Computed values

Within r2SCAN meta-GGA, tetragonal Cr4 Cu1 Pt15 (P4/mmm) is found to have a field gradient Vzz (Cu) of 1.09 ×10²¹ V/m², a field gradient's asymmetry (Cu) of 0.00, a quadrupole coupling size (Cu) of 5.81 MHz and a highest NQR line (Cu) of 2.91 MHz.

MgNbRu2 (P4/mmm) was studied in r2SCAN meta-GGA, where its formation energy equals -0.26 eV per atom.

Within r2SCAN meta-GGA, monoclinic N4 Sc1 Ti5 (C2/m) is found to have a field gradient Vzz (Sc) of -2.52 ×10²¹ V/m², a field gradient's asymmetry (Sc) of 0.21, a quadrupole coupling size (Sc) of 13.4 MHz and a highest NQR line (Sc) of 2.85 MHz.

Within r2SCAN meta-GGA, Ba2PtGa3 (Fmmm) is found to have a permittivity at 633 nm (ε1) of -8.4 and a permittivity at 633 nm (ε2) of 10.